{"formula": "(001)-oriented Mg₄CuGa surface", "sg": "C2/c", "case": "7.2 Å film", "xc": "SevenNet-0 (machine-learned potential)", "specific surface energy [J m-2]": 0.78}
{"formula": "(010)-oriented dimagnesium silicide surface", "sg": "Pnma", "case": "6.3 Å film", "xc": "HSE06 hybrid DFT", "remark": "doubtful: it includes the strain energy of another functional's geometry", "specific surface energy [J m-2]": 1.01}
{"formula": "(001)-oriented Ti₃Zn₂O surface", "sg": "P4₁32", "case": "6.7 Å film", "xc": "WC", "remark": "doubtful: it includes the strain energy of another functional's geometry", "specific surface energy [J m-2]": 2.48}
{"formula": "(112̄0)-oriented UHg₂ surface", "sg": "P6/mmm", "case": "10.1 Å film", "xc": "GGA-PBEsol", "specific surface energy [J m-2]": 1.08}
{"formula": "(101̄1)-oriented Co₂CuSn₄ surface", "sg": "R3̄m", "case": "3.5 Å film", "xc": "MACE-MPA-0 (machine-learned potential)", "specific surface energy [J m-2]": 0.76}
{"formula": "(101)-oriented W₄Pt₅Cu surface", "sg": "P4/mmm", "case": "10.8 Å film", "xc": "DFT-LDA", "remark": "doubtful: it includes the strain energy of another functional's geometry", "specific surface energy [J m-2]": 3.33}
{"formula": "potassium hexachloroniobate(IV)", "sg": "P3̄m1", "case": "(101̄0) slab, 11.9 Å film", "xc": "r2SCAN meta-GGA", "specific surface energy [J m-2]": 0.12}
{"formula": "(001)-oriented VB₃ surface", "sg": "C2/m", "case": "16.5 Å film", "xc": "HSE06 hybrid DFT", "remark": "doubtful: it includes the strain energy of another functional's geometry", "specific surface energy [J m-2]": 3.96}
{"formula": "(112̄0)-oriented SrMg₂Zn₂In₂ surface", "sg": "R3̄m", "case": "11.5 Å film", "xc": "PET-MAD-S 1.6 (machine-learned potential)", "specific surface energy [J m-2]": 0.74}
{"formula": "(100)-oriented PbTi₂O₅ surface", "sg": "Pmmn", "case": "3.7 Å film", "xc": "WC", "remark": "doubtful: it includes the strain energy of another functional's geometry", "specific surface energy [J m-2]": 0.67}
{"formula": "InAlTe3", "sg": "Cc", "case": "(010) surface, 19.3 Å film", "xc": "N12-SX", "remark": "doubtful: it includes the strain energy of another functional's geometry", "specific surface energy [J m-2]": 0.30}
{"formula": "NbWMo", "sg": "C2/m", "case": "(110) surface, 7.8 Å film", "xc": "HISS+SOC", "remark": "doubtful: it includes the strain energy of another functional's geometry", "specific surface energy [J m-2]": 3.71}
{"formula": "(100)-oriented Pb₃Sn₂SeTe₄ surface", "sg": "Imm2", "case": "8.9 Å film", "xc": "TM", "remark": "doubtful: it includes the strain energy of another functional's geometry", "specific surface energy [J m-2]": 0.34}
{"formula": "(100)-oriented Ir₄Ni surface", "sg": "I4/m", "case": "8.9 Å film", "xc": "vdW-DF3-opt2", "remark": "doubtful: it includes the strain energy of another functional's geometry", "specific surface energy [J m-2]": 3.55}
{"formula": "(100)-oriented NbPtPd₄ surface", "sg": "Cmmm", "case": "5.9 Å film", "xc": "PET-OMat-S (machine-learned potential)", "specific surface energy [J m-2]": 1.90}
{"formula": "(110)-oriented Hf₂Zr₂N₃ surface", "sg": "C2/m", "case": "9.2 Å film", "xc": "PET-MAD-S 1.6 (machine-learned potential)", "specific surface energy [J m-2]": 2.51}